First-principles data

## CaMo2O4 (Cmcm), neutral missing Mo atom, 42-atom cell
HSE12 results
average DOS within approximately ±0.4 eV of the Fermi level: 0.133 states/eV per atom

## AgIn3 (P-6m2), (11-20) surface, 9.7 Å film
AM05 results
remark: doubtful: it includes the strain energy of another functional's geometry
E_surf: 0.40 J m⁻²

## K2UO4 (I4/mmm), (0 0 1) surface, 13.2 Å film
HSE12 results
ionization potential (IP): 5.14 eV

## SrCaZn2Sn2 (P3m1), (11-20) surface, 7.0 Å film
vdW-DF2 results
average DOS within approximately ±0.2 eV of the Fermi level: 0.387 states/eV per atom

## Ba2SrPd9 (C2/m), neutral missing Ba atom, 36-atom cell, from the pure elements
HSE06 hybrid DFT results
remark: doubtful: it includes the strain energy of another functional's geometry
ΔEf: 3.09 eV

## In2Ga2PSb3 (Cm), neutral antisite P on the Sb sublattice (site 6 of 6), 48-atom cell, from the pure elements
DFT (PBEsol) results
ΔEf: -0.09 eV

## Ti3Cu4Ge2 (P-62m), (10-10) surface, 5.3 Å film
DFT (PBEsol) results
WF: 3.83 eV

## SrPtTeO6 (P312)
r²SCAN+rVV10 results
electron effective mass m*: 2.56 m₀